Calculated properties

When PbLi2GeS4 [P-421m] is calculated with GGA-PBEsol, the formation energy per atom is -0.59 eV/atom.